Q: What does HSE give for Sc substituting for Pb in tetragonal PbTiO3 (P4mm) (remark: this method missed its lab check on levels)?
A: The PL FWHM (300 K, hole capture, initial charge 0) is 0.68 eV.

Q: What does DD-RSH-CAM give for Zr substituting for Al in normal spinel MgAl2O4 (remark: this method missed its lab check on levels)?
A: The PL FWHM (300 K, hole capture, initial charge 0) is 0.80 eV.